Calculations on potassium dititanate [C2/m] with r²SCAN yield a conduction-band effective mass of 2.90 m0. Calculations on Mn$_{5}$Rh [Cmmm] with r²SCAN yield a saturation magnetization of 0.45 T and a Fermi-level spin polarization of 10 %. With r²SCAN, we obtain for Li$_{2}$BaPa$_{2}$O$_{7}$ [I4/mmm] an energy spacing of the two uppermost valence bands of 0.00 eV. With r²SCAN with spin–orbit coupling, we obtain for Ac$_{2}$O$_{2}$(O$_{2}$) [C2/m] a band gap E$_{g}$ including spin-orbit coupling (r2SCAN) of 3.68 eV.